Computed values

crystal, case, method, remark, "change in transition-state energy on inhibition, inhibited minus uninhibited, most favourable site on each surface [eV]"
amorphous Al2O3 with 7.2 OH per nm², "reaction O-H* + MoF6 → O-MoF5* + HF at a full inhibitor layer of butylphosphonic acid (bound by BuPO3H2 + OH* → PC4H10O3* + H2O; 5.4 per nm²), less one molecule per cell,, 1.11 nm² cell", HSE06-D3(BJ)//r2SCAN+rVV10, not checked against measurements; one patch of a glass that a learned potential made; the reference layer relaxed to a lower form; the slab has a lower form, 1.01